DFT results

Formula  Space group  Case  Theory  Result
SnS2  -  sheet  HSE06 hybrid DFT  calculated widest gap in the density of states around E_F 2.450 eV; calculated E_LUMO − E_HOMO 2.450 eV
Nb₄CP₃  P3m1  Vac_Nb⁰ defect (site 7 of 8), 48-atom host supercell  r2SCAN+rVV10  average DOS within approximately ±0.4 eV of the Fermi level 0.414 states/eV per atom